At the harmonic transition-state theory on RPBE//rev-vdW-DF2 level, cyclo[CH(CH3)CH2CH2CH2CH2]* + * → cyclo[C(CH3)CH2CH2CH2CH2]* + H* over Ir(100) (remark: the reactant is unbound in this method, so this means little) shows a log10(kf/s⁻¹) at 200 °C of 3.6, a log10(kf/s⁻¹) at 300 °C of 5.1 and a log10(kf/s⁻¹) at 400 °C of 6.2.
According to harmonic transition-state theory on rev-vdW-DF2, loss of one H atom from adsorbed CH3NCH2 to the surface, forming CH3NCH* and H*, on Si-terminated Mo5Si3(110) (remark: this method missed its lab check on barriers; the barrier may be too low, as DFT didn't follow the whole path) has a log10(kf/s⁻¹) at 200 °C of 3.3, a log10(kf/s⁻¹) at 300 °C of 5.3, a log10(kf/s⁻¹) at 400 °C of 6.6, a base-10 logarithm of the per-site reverse rate constant in s⁻¹ at 300 °C and unit coverages of 5.1 and a log10 of the probability of reaction per surface impingement from the gas at 300 °C of 0.0.
According to harmonic transition-state theory on optB88-vdW//rev-vdW-DF2, the elementary step HCl* + O* → OH* + Cl* on Ti5Si3(0001) with mixed Si/Ti termination (remark: the same calculation in rev-vdW-DF2 missed its lab check on barriers; the program warned about an electronic state; an adsorbed atom has sunk below the surface) has a lg(kf/s⁻¹) at 200 °C, site-normalised, unit coverages of 8.4, a lg(kf/s⁻¹) at 300 °C, site-normalised, unit coverages of 9.1 and a lg(kf/s⁻¹) at 400 °C, site-normalised, unit coverages of 9.6.
According to harmonic transition-state theory on RPBE//rev-vdW-DF2, the dissociation of adsorbed SiH2CH3 into adsorbed SiHCH3 and H on Pt(111) (remark: no saddle was found on the path; a reactant or product has no intact minimum; further bonds break past the saddle) has a log10(kf/s⁻¹) at 200 °C of 13.0, a log10(kf/s⁻¹) at 300 °C of 13.1 and a log10(kf/s⁻¹) at 400 °C of 13.1.
According to harmonic transition-state theory on RPBE//rev-vdW-DF2, Hf(NH)F3* dissociation to HfNF3* + H* on the HfN(100) surface exposing both Hf and N (remark: the barrier may be too low, as DFT didn't follow the whole path) has a log10(kf/s⁻¹) at 200 °C of 1.4, a log10(kf/s⁻¹) at 300 °C of 3.5, a log10(kf/s⁻¹) at 400 °C of 5.0 and a base-10 logarithm of the per-site reverse rate constant in s⁻¹ at 300 °C and unit coverages of 3.7.
According to harmonic transition-state theory on r²SCAN+rVV10//rev-vdW-DF2, the reaction SiH3N(CH3)2* → N(CH3)2* + SiH3* on Si-terminated tetragonal MoSi2(112) precovered with 6.5 Br per nm² (1.24 nm² cell) (remark: the same calculation in rev-vdW-DF2 missed its lab check on clean surfaces' barriers; the surface itself rearranges; the layer rearranges into a higher form than its reference, and a lower one may exist; the layer has a lower arrangement that the search missed; the barrier may be too high, as the path starts above the reactants' lowest state; may be too fast, as any rise to the separated fragments isn't counted) has a log10(kf/s⁻¹) at 200 °C of -8.8, a log10(kf/s⁻¹) at 300 °C of -5.0 and a log10(kf/s⁻¹) at 400 °C of -2.4.
At the harmonic transition-state theory on r²SCAN+rVV10//rev-vdW-DF2 level, the reaction Rh(EtCp)(chd)* → Rh(cyclo[C(CHCH3)CHCHCHCH])(chd)* + H* on Rh(211) precovered with 7.9 O per nm² (1.78 nm² cell, chd: 1,3-cyclohexadiene) (remark: the same calculation in rev-vdW-DF2 missed its lab check on clean surfaces' barriers; the layer rearranges into a higher form than its reference, and a lower one may exist; an adsorbate's ring lies on the surface, and has nearly left its metal; the slab's lower magnetic state isn't used; may be too fast, as any rise to the separated fragments isn't counted) shows a log10(kf/s⁻¹) at 200 °C of 5.2, a log10(kf/s⁻¹) at 300 °C of 6.6 and a log10(kf/s⁻¹) at 400 °C of 7.5.
At the harmonic transition-state theory on optB88-vdW//rev-vdW-DF2 level, the bond-breaking step Si(CH3)2(CHCH2)* → Si(CH3)(CHCH2)* + CH3* on the Al/Cu-terminated (101) slab of θ-CuAl2 (remark: the same calculation in rev-vdW-DF2 missed its lab check on barriers) shows a log10(kf/s⁻¹) at 200 °C of 2.9, a log10(kf/s⁻¹) at 300 °C of 4.7 and a log10(kf/s⁻¹) at 400 °C of 5.9.
At the harmonic transition-state theory on rev-vdW-DF2 level, the reaction Mo(C6H6)(CO)3* + O* → Mo(C6H6)(CO)2* + CO2* on Mo(110) precovered with 9.1 O per nm² (1.75 nm² cell) (remark: this method missed its lab check on clean surfaces' barriers; the barrier may be far too high, as the path may not begin at the reactant's lowest pose; may be too fast, as any rise to the separated fragments isn't counted) shows a lg(kf/s⁻¹) at 200 °C, site-normalised, unit coverages of -34.8, a lg(kf/s⁻¹) at 300 °C, site-normalised, unit coverages of -26.5 and a lg(kf/s⁻¹) at 400 °C, site-normalised, unit coverages of -20.6.
According to harmonic transition-state theory on r²SCAN+rVV10//rev-vdW-DF2, the surface reaction CH3CH_ads → CH3C_ads + H_ads on NiSi(010) terminated by both Ni and Si atoms (axis convention b < a < c) (remark: the same calculation in rev-vdW-DF2 missed its lab check on barriers) has a log10(kf/s⁻¹) at 200 °C of 4.7, a log10(kf/s⁻¹) at 300 °C of 6.2, a log10(kf/s⁻¹) at 400 °C of 7.2 and a base-10 logarithm of the per-site reverse rate constant in s⁻¹ at 300 °C and unit coverages of 6.7.
At the harmonic transition-state theory on r²SCAN+rVV10//rev-vdW-DF2 level, the reaction Si2H6* → SiH3SiH2* + H* on Si-terminated Mo3Si(110) precovered with 3.7 N(CH3)2 per nm² (1.35 nm² cell) (remark: the same calculation in rev-vdW-DF2 missed its lab check on clean surfaces' barriers; the layer rearranges into a higher form than its reference, and a lower one may exist; an adsorbate has partly split; an adsorbed state may be short-lived; the saddle has no imaginary mode on a rigid slab; the search may have missed a lower arrangement of the layer) shows a log10(kf/s⁻¹) at 200 °C of 11.9, a log10(kf/s⁻¹) at 300 °C of 12.1 and a log10(kf/s⁻¹) at 400 °C of 12.2.
At the harmonic transition-state theory on RPBE//rev-vdW-DF2 level, *Al(C2H5)Cl → *AlCl + *C2H5 on the Al-terminated (10-11) facet of Ni2Al3 (remark: the barrier may be too low, as DFT didn't follow the whole path) shows a log10(kf/s⁻¹) at 200 °C of 7.8, a log10(kf/s⁻¹) at 300 °C of 8.5, a log10(kf/s⁻¹) at 400 °C of 9.1 and a base-10 logarithm of the per-site reverse rate constant in s⁻¹ at 300 °C and unit coverages of 3.6.
At the harmonic transition-state theory on r²SCAN+rVV10//rev-vdW-DF2 level, the reaction Si3H8* → SiH3SiHSiH3* + H* on Si-terminated tetragonal WSi2(112) precovered with 8.0 Cl per nm² (1.24 nm² cell) (remark: the same calculation in rev-vdW-DF2 missed its lab check on clean surfaces' barriers; the surface itself rearranges; the layer rearranges into a lower form than its reference; the layer has a lower arrangement that the search missed; counts from the reactant's rearranged layer; the top may be too high, as its layer is in a higher form than the reactant's; may include a further rebuilding of the surface) shows a log10(kf/s⁻¹) at 200 °C of -6.3, a log10(kf/s⁻¹) at 300 °C of -3.3 and a log10(kf/s⁻¹) at 400 °C of -1.1.
At the harmonic transition-state theory on RPBE//rev-vdW-DF2 level, dissociation of adsorbed CH3CHCH2 into CH3CHCH* and H* on Al-terminated ZrAl3(110) (D0₂₃ structure) shows a log10(kf/s⁻¹) at 200 °C of 0.7, a log10(kf/s⁻¹) at 300 °C of 2.9, a log10(kf/s⁻¹) at 400 °C of 4.4, a base-10 logarithm of the per-site reverse rate constant in s⁻¹ at 300 °C and unit coverages of 2.5 and a log10 of the probability of reaction per surface impingement from the gas at 300 °C of -11.9.
At the harmonic transition-state theory on r²SCAN+rVV10//rev-vdW-DF2 level, the reaction Ta(NH2)Cp2* → Ta(NH2)(Cp)* + (Cp)* on N-terminated ε-TaN(10-11) (remark: the same calculation in rev-vdW-DF2 missed its lab check on barriers) shows a log10(kf/s⁻¹) at 200 °C of 11.2, a log10(kf/s⁻¹) at 300 °C of 11.6, a log10(kf/s⁻¹) at 400 °C of 11.8 and a base-10 logarithm of the per-site reverse rate constant in s⁻¹ at 300 °C and unit coverages of 0.9.
At the harmonic transition-state theory on optB88-vdW//rev-vdW-DF2 level, the reaction H2* → 2 H* on Si-terminated NiSi2(111) precovered with 7.8 Cl per nm² (1.15 nm² cell) (remark: the same calculation in rev-vdW-DF2 missed its lab check on clean surfaces' barriers; a stray imaginary mode, so a lower structure may lie near; DFT didn't follow the whole path) shows a log10(kf/s⁻¹) at 200 °C of -1.7, a log10(kf/s⁻¹) at 300 °C of 0.5, a log10(kf/s⁻¹) at 400 °C of 2.1, a base-10 logarithm of the per-site reverse rate constant in s⁻¹ at 300 °C and unit coverages of 7.9 and a log10 of the reactive sticking coefficient at 300 °C, neglecting site blocking by the layer of -10.8.